Simulation summary

Calculations on Pt3In8Ga [Pm-3m] with MACE-MPA-0 (machine-learned potential) yield a minimum optical phonon frequency ω_min at the Γ point (imaginary modes negative) of 57.53 1/cm. With GGA-PBEsol, we obtain for In₄GaP₄Sb [Imm2, orthorhombic] a minimum optical phonon frequency ω_min at the Γ point (imaginary modes negative) of 33.90 1/cm.